SG4 run on SrTaN2 (R-3m) finished: volume per atom = 13 Å3/atom
r2SCAN+rVV10 run on Ti4S5Te3 (P3m1) finished: volume per atom = 23 Å3/atom
PBEsol run on ordered In0.25Ga0.75As0.5Sb0.5 (R3m), (11-20) in-plane biaxial strain of -1.5% finished: volume per atom = 26 Å3/atom
HSE06 run on ordered In0.25Al0.75Sb (Pmm2) finished: volume per atom = 31 Å3/atom